DFT results

crystal & space group & measured & functional & remark & result \\
\hline
Cd$_{3}$WN$_{4}$ & No. 121 & - & r2SCAN meta-GGA & - & magnetic moment per atom 0.00 Bohr magnetons per atom \\
Sc$_{15}$VRu$_{8}$OsPt$_{7}$ & No. 8 & - & r2SCAN meta-GGA & - & incompressibility 163 GPa \\
Zn$_{2}$Ti$_{3}$Ta$_{2}$O$_{13}$ & No. 2 & - & r2SCAN meta-GGA & - & shear modulus 73 GPa; elastic modulus 192 GPa \\
Y$_{3}$InSe$_{5}$ & No. 10 & - & r²SCAN+rVV10 & - & computed band gap E$_{g}$ 0.84 eV \\
Cs$_{10}$Ag$_{5}$MnTa$_{4}$Te$_{20}$ & No. 43 & - & r²SCAN+rVV10 & - & heat of formation -0.75 eV/atom \\
Sc$_{2}$RhAu$_{2}$ & No. 139 & - & r2SCAN meta-GGA & - & heat of formation -0.89 eV/atom \\
BaCuSi & Pnma & - & r2SCAN meta-GGA & - & heat of formation -0.34 eV/atom \\
Sc$_{7}$Zr$_{11}$HgB$_{34}$Bi & No. 156 & - & r2SCAN meta-GGA & - & flatness of the equilibrium crystal shape 9.13 \\
YNi$_{4}$Ge & No. 180 & - & r2SCAN meta-GGA & - & heat of formation -0.46 eV/atom \\
cobalt(II) aluminate spinel & - & density 4.37 g/cm³ (cubic) & r²SCAN+U & - & ρ$_{calc}$ 4.41 g/cm³; energy relative to the most stable decomposition products -54 meV per atom \\
ScZr$_{2}$NbC$_{2}$N$_{2}$ & No. 166 & - & r2SCAN meta-GGA & - & heat of formation -1.49 eV/atom \\
Cs$_{5}$BaPd$_{9}$Se$_{12}$ & No. 67 & - & r2SCAN meta-GGA & the magnetic order is undecided & max. atomic moment 0.15 μB; magnetic polarization J 0.00 T; abs((N_↑ − N_↓)/(N_↑ + N_↓)) at E$_{F}$ 0.00 %; E(lowest non-FM order) − E(FM) -1 meV per magnetic atom \\
V$_{2}$GeAs$_{3}$ & No. 12 & - & r2SCAN meta-GGA & the magnetic order is undecided & magnetic moment per atom 0.00 Bohr magnetons per atom \\
Li$_{3}$Au$_{5}$ & No. 65 & - & r2SCAN meta-GGA & - & heat of formation -0.46 eV/atom \\
Al8C3N4 & R-3m & - & HSE06 hybrid DFT & - & heat of formation -0.77 eV/atom \\
(100) Rh$_{5}$Bi$_{8}$ surface & No. 12 & - & r²SCAN+rVV10 & - & workfunction 4.05 eV \\